Computed values

Calculations on a zero-bias MIM junction of FE HfO<sub>2</sub>(001) (Pca2_1) with Ta(110) on both sides (8 cation planes thick, bcc Ta strained to fit the film, abrupt single-domain model, polarization counted from cubic fluorite, planes counted from the interface that the polarization points away from) with r²SCAN+rVV10 (remark: not checked against measurements) yield a mean cation Bader charge in cation plane 7 of 2.65 e and a mean cation Bader charge in cation plane 8 of 2.21 e.
With harmonic transition-state theory on rev-vdW-DF2, we obtain for the elementary step CH<sub>2</sub>CHCH<sub>2</sub>* + O* → CH<sub>2</sub>CHCH* + OH* on Mo(110) (remark: this method missed its lab check on barriers) a log10 of the forward rate constant in s⁻¹ (200 °C, per site at unit coverages) of -0.3, a log10 of the forward rate constant in s⁻¹ (300 °C, per site at unit coverages) of 2.0, a log10 of the forward rate constant in s⁻¹ (400 °C, per site at unit coverages) of 3.7 and a log10 of the backward rate constant in s⁻¹ (300 °C, per site at unit coverages) of 8.5.
Calculations on Ge-O bond breaking by H<sub>2</sub>SO<sub>4</sub>(aq) in GeO<sub>2</sub> modeled as a Ge(OH)<sub>3</sub>-OGe(OH)<sub>3</sub> cluster (1 M pre-complexed etchant, +3 explicit H2O, associative route) with ωB97M-V/SMD//B3LYP-D4 (remark: this method missed its lab check) yield an electronic energy of the reactant complex relative to the separated reactants of -69.0 kJ/mol, an electronic energy of the first transition state relative to the separated reactants (Ge-O forms and H transfer) of -42.7 kJ/mol, an electronic energy of the first intermediate relative to the separated reactants (adduct) of -73.6 kJ/mol, an electronic energy of the second transition state relative to the separated reactants (H transfer) of -41.7 kJ/mol, an electronic energy of the second intermediate relative to the separated reactants (adduct) of -47.6 kJ/mol and an electronic energy of the third transition state relative to the separated reactants (H transfer) of -35.5 kJ/mol.
Calculations on an O atom (bonded to 2 Ga and 1 Zn at 1.82 to 1.94 Å) in amorphous InGaZnO4 of low density (5.53 g/cm³) (defect-free, quenched sample 8) with LAK on r²SCAN geometries (remark: such values missed their lab check; a learned potential made the glass) yield a quadrupole coupling C_Q of ¹⁷O of 4.72 MHz.
Calculations on an O atom (bonded to 3 In and 1 Zn; 2.86 Å from the defect) at an O vacancy holding two H (charge +2; as one H on metal and a hydroxyl; the missing O was bonded to 1 In and 2 Zn; nearest metals Zn at 1.9 Å, In at 2.2 Å, Zn at 2.4 Å, In at 3.1 Å and Zn at 3.6 Å) in a-InGaZnO (In:Ga:Zn = 2:1:3) with r2SCAN meta-GGA (remark: not checked against measurements; a learned potential made the glass; without the cell's charged background, about 0.2 eV higher per unit of positive charge; with the core hole its sign may differ) yield an initial-state O 1s binding-energy shift (relative to its element's mean in the defect-free film) of 0.34 eV and an initial-state O 1s binding-energy shift (relative to the same atom without the defect) of 0.10 eV.
Calculations on Be on Si's site in 4H-SiC (P63mc) (on the hexagonal site of Si, net spin 1 μB at charge -1 and 0 μB at charge -2) with DD-r²SCAN yield a mass-weighted displacement ΔQ between the charge states (-1/-2) of 1.20 amu^½ Å and a largest displacement of an atom between the charge states (-1/-2) of 0.26 Å.
With HSE06 (relaxed in HSE06), we obtain for molecular O<sub>2</sub> at an interstitial site in a-In-Zn-O (In:Zn atomic ratio 1:1) (at a site beside a void where it rests at charge 0 as a triplet O2 molecule, with O bonded to Zn at 2.39 Å, and O bonded to Zn at 2.46 Å, Fermi level at the conduction band minimum, against O2 gas) (remark: a learned potential made the glass; not checked against measurements, and a related check on crystals missed; without dispersion; one site in one model; includes a lasting rearrangement of the glass) a formation energy (charge -2) of 0.43 eV.
With RPBE//rev-vdW-DF2, we obtain for the reaction Ti(cyclo[CCHCHCHCH])(CH3)2(Cp)* → Ti(CH3)2(Cp)* + cyclo[CCHCHCHCH]* on N/Ti-terminated TiN(100) (remark: only an estimate, as no saddle converged) an activation barrier from the adsorbed reactant of 0.28 eV.
With RPBE//r²SCAN+rVV10, we obtain for an inhibitor layer of pinacolborane (bound by HBpin → BC6H12O2* + ½ H2) on clean Ru(0001) surface (1.57 nm² of surface per supercell) (remark: r2SCAN+rVV10 missed its lab check on layers' densities and losses) a reaction energy per added molecule (from 0 to 0.6 per nm²) of 0.43 eV, a reaction energy per added molecule (from 0.6 to 1.3 per nm²) of 0.74 eV, a reaction energy per added molecule (from 1.3 to 1.9 per nm²) of 0.76 eV, a reaction energy per added molecule (from 1.9 to 2.5 per nm²) of 1.63 eV and a reaction energy per added molecule (from 2.5 to 3.2 per nm²) of 6.59 eV.
With transition-state theory on RPBE with r²SCAN+rVV10's prefactor, we obtain for a single Mo adatom on one layer of pseudomorphic Au on W(110) (remark: not checked against measurements; the added element's arrangement is assumed) a rate per path of hopping in the easiest direction (25 °C) of 2.2e+07 s⁻¹, a rate per path of hopping in the easiest direction (100 °C) of 2.2e+08 s⁻¹, a rate per path of hopping in the easiest direction (250 °C) of 3e+09 s⁻¹ and a rate per path of hopping in the easiest direction (400 °C) of 1.3e+10 s⁻¹.
With RPBE on rescaled r²SCAN geometries, we obtain for a free-standing 1.11 nm thick (111) film of Ir (Fm-3m) (5 atomic layers, with 7.8 N atoms/nm² adsorbed in an ordered layer on the top face) (remark: this method missed its lab check on elements' work functions) a work function (mean of the top and bottom faces) of 5.69 eV.
Calculations on grain boundary diffusion of In along the Σ5 (310)[001] symmetric tilt grain boundary in fcc Cu with RPBE (remark: the same calculation in r2SCAN missed its lab check) yield an energy of the substitutional In above the most stable state of In there of 0.00 eV, an energy of the pair of substitutional In and a vacancy on Cu sites above the most stable state of In there of 0.31 eV and an energy of the In interstitial or interstitialcy above the most stable state of In there of 0.24 eV.
With harmonic transition-state theory on RPBE//rev-vdW-DF2, we obtain for breakdown of CHNH already adsorbed on Al/Co-terminated CoAl(110) into CH* and NH* a log10 of the forward rate constant in s⁻¹ (200 °C) of 3.4, a log10 of the forward rate constant in s⁻¹ (300 °C) of 5.1, a log10 of the forward rate constant in s⁻¹ (400 °C) of 6.3 and a log10 of the backward rate constant in s⁻¹ (300 °C, per site at unit coverages) of 2.6.
With PBE0-D3(BJ)//ωB97X-D3(BJ), we obtain for the gas-phase dissociative electron attachment e⁻ + ZnEt(NH2) → Zn(NH2) + C2H5⁻ (remark: not checked against measurements) a thermochemical threshold energy at 0 K of 3.23 eV.
Calculations on the reaction C<sub>2</sub>H<sub>5</sub>F⁺(g) → C<sub>2</sub>H<sub>5</sub>⁺(g) + F(g) (parent molecule: fluoroethane) with ωB97M-V//ωB97X-D3(BJ) (remark: not checked against measurements) yield a dissociation energy at 0 K of 1.50 eV.
With r²SCAN with a full core hole, we obtain for an O atom (neighbours Zn at 2.02 Å (which has 4 O), Zn at 2.06 Å (4 O), In at 2.20 Å (6 O)) in a-InGaZnO (In:Ga:Zn = 5:1:3) (quenched structure 3, no defects, broadening of 1 eV, energy axis shifted so the ZnO peak matches experiment) (remark: not checked against measurements; a learned potential made the glass) a peak cross-section of the O K-edge absorption (1st of 3 peaks) of 0.94 Mb, a peak cross-section of the O K-edge absorption (2nd of 3 peaks) of 0.71 Mb and a peak cross-section of the O K-edge absorption (3rd of 3 peaks) of 0.51 Mb.
Calculations on an O atom (neighbours Ga at 1.83 Å (which has 4 O), In at 2.10 Å (5 O), In at 2.14 Å (5 O)) in a-InGaZnO (In:Ga:Zn = 4:1:1) (quenched structure 2, no defects, broadening of 1 eV, energy axis shifted so the ZnO peak matches experiment) with r²SCAN with a full core hole (remark: not checked against measurements; a learned potential made the glass) yield a peak cross-section of the O K-edge absorption (1st of 4 peaks) of 0.79 Mb, a peak cross-section of the O K-edge absorption (2nd of 4 peaks) of 0.82 Mb, a peak cross-section of the O K-edge absorption (3rd of 4 peaks) of 0.96 Mb and a peak cross-section of the O K-edge absorption (4th of 4 peaks) of 0.31 Mb.
Calculations on a C atom (in C2H4O; bonded to H, O and C, and to O of the surface) of reacted MeCHO (turned into C2H5O2 (with OH from the slab, on Si)) on low-cristobalite SiO<sub>2</sub> (101) facet terminated by single silanols at 4.9/nm² (at a coverage of 0.61/nm²) with PBEsol ΔSCF on r²SCAN+rVV10 geometries (remark: its lab check passed, but had no case like this; other products may be lower) yield a core-level C 1s binding energy (from the vacuum level of the adsorbate-free surface, calibrated to one measured line) of 293.81 eV.
Calculations on the reaction Mo(CO)6 → Mo(CO)5* + CO at a full inhibitor layer of ethanol (bound by EtOH + OH* → C2H5O* + H2O; 5.4 per nm²), less one molecule per cell, on amorphous Al<sub>2</sub>O<sub>3</sub> surface with an OH density of 7.2 nm⁻² (1.11 nm² of surface per supercell) with HSE06-D3(BJ)//r²SCAN+rVV10 (remark: not checked against measurements; one patch of a glass that a learned potential made; the separated products may be too high; the slab has a lower form) yield a reaction energy (from the separated reactants to the separated products) of 2.17 eV.
Calculations on the reaction H* + H* → H2(g) (recombinative desorption) at neighbouring atoms of two dimers in one row (Si-H and Si-H) on Si(001)-(2×1):H with one Sn atom at the nearest non-bonded equivalent top-layer site to the reaction site (slab model with a 2.36 nm² lateral cell) with HSE06-D3(BJ)//r²SCAN+rVV10 (remark: r2SCAN+rVV10 missed its lab check on barriers) yield an activation barrier of 2.31 eV, a reverse barrier (from the adsorbed products) of 0.05 eV and an overall barrier (largest rise from any state to a later one, desorption included) of 2.33 eV.
Calculations on gaseous TaF3(OH) (name: trifluoro(hydroxo)tantalum) with CCSD(T)//ωB97X-D3(BJ) (remark: not checked against measurements) yield a vertical ionization energy of 8.41 eV, an adiabatic ionization energy of 6.98 eV, a vertical electron affinity of 0.87 eV, an adiabatic electron affinity of 1.66 eV and an anion vertical detachment energy of 2.26 eV.
Calculations on an isolated Al atom on a single WSe<sub>2</sub> layer (non-reacted adsorption configuration) with DFT (PBEsol) (remark: the same calculation in r2SCAN+rVV10 missed its lab check) yield a binding energy against the free atom (positive if bound) of 1.24 eV.
Calculations on gaseous InF3(NHMe2)⁺ (doublet, in loosely held pieces, cation of: (dimethylamine)trifluoroindium) with ωB97X-D3(BJ) yield a Hirshfeld charge on the In atom of 1.05 e, a least positive Hirshfeld charge on one F atom of -0.30 e, a most positive Hirshfeld charge on one F atom of -0.29 e, a Hirshfeld spin population on the In atom of 0.00 and a Hirshfeld spin population on each F atom of 0.00.
With HSE06 hybrid DFT, we obtain for Al on Ru's site in a stack of amorphous Al2O3 between Ru(0001) electrodes (interface 1, electrode-side interfacial plane, coordination 1 O + 9 Ru, 10.5×10^13 cm^-2) (remark: one site in one model; run without spin; a hybrid's energy for a metal is a doubtful reference; not checked against measurements) a formation energy at the electrode's Fermi level (against fcc Al and hcp Ru) of -2.25 eV.